formula, space group, system, functional, remark, result
TaCo2, Fd-3m, -, LDA, -, density of states within about 0.4 eV of the Fermi level 1.417 states/eV per atom; spin polarisation near the Fermi level -6.70 %; largest spin moment on one atom 0.232 μB
Ti5Pd, Cmmm, "substitutional Ta on the Ti site (Ta_Ti) (site 2 of 3), 1 in 20", PBEsol, -, density of states within about 0.4 eV of the Fermi level 1.433 states/eV per atom
La2YPt2, P4/mbm, -, v2-sregTM, -, density of states within about 0.4 eV of the Fermi level 0.977 states/eV per atom
1T-titanium disulfide, -, -, rVV10, -, density of states within about 0.4 eV of the Fermi level 0.246 states/eV per atom
HfTi2TaN4, P3m1, "substitutional Zr on the Ta site (Zr_Ta) (site 1 of 2), 25% Zr", r2SCAN+D3(BJ), -, density of states within about 0.4 eV of the Fermi level 0.348 states/eV per atom
Al12Si, Im-3, -, HISS, doubtful, density of states within about 0.4 eV of the Fermi level 0.368 states/eV per atom
Sr2PdCu3Sn4, P-4m2, "neutral Cu vacancy (V_Cu) (4-fold site), 30-atom cell", BLYP, -, density of states within about 0.4 eV of the Fermi level 0.469 states/eV per atom
Mg2PdBi, P4/mmm, "substitutional Ag on the Mg site (Ag_Mg), 1 in 16", vdW-DF-cx, -, density of states within about 0.4 eV of the Fermi level 0.339 states/eV per atom